DFT results

We ran r2SCAN meta-GGA on the K-Li-Au compound KLiAu (space group P4/nmm, #129) and found that its calculated density is 4.98 g/cm^3, its E_hull (compound itself excluded from the hull) is 57 meV/atom, its atomization energy per atom is 2.25 eV per atom and its DOS at the Fermi level is 0.47 per eV per atom.